Simulation summary

| Compound | Space group | Method | Average nearest-neighbor distance around Cs (CN = 16) [Å] | Average nearest-neighbor distance around Rb (CN = 16) [Å] |
|---|---|---|---|---|
| CsRbLi2HfSe4 | P2 | DFT (r2SCAN) | 4.026 | 4.009 |